Calculated properties

When a Se-on-F substitution in fluorite CaF2 is calculated with DD-RSH-CAM, the distance from the Se atom to its nearest neighbour, F (charge +5) is 1.72 Å, the displacement of the Se atom from the lattice site (charge +5) is 2.03 Å, the distance from the Se atom to its nearest neighbour, F (charge +3) is 1.89 Å, the displacement of the Se atom from the lattice site (charge +3) is 1.82 Å, the distance from the Se atom to its nearest neighbour, F (charge +1) is 2.04 Å and the displacement of the Se atom from the lattice site (charge +1) is 0.04 Å.

We ran HSE06 on a Se-on-F substitution in rutile MgF2 in P4_2/mnm and found that its distance from the Se atom to its nearest neighbour, F (charge +5) is 1.77 Å, its displacement of the Se atom from the lattice site (charge +5) is 1.71 Å, its distance from the Se atom to its nearest neighbour, F (charge +4) is 1.78 Å, its displacement of the Se atom from the lattice site (charge +4) is 1.69 Å, its distance from the Se atom to its nearest neighbour, F (charge +3) is 1.82 Å and its displacement of the Se atom from the lattice site (charge +3) is 1.75 Å.